First-principles data

According to HSE06, Ce_C in cubic carbon (#227) has a nearest-neighbour Ce–C distance, charge state -1 of 2.00 Å and an off-center distance of the Ce dopant, charge state -1 of 0.06 Å.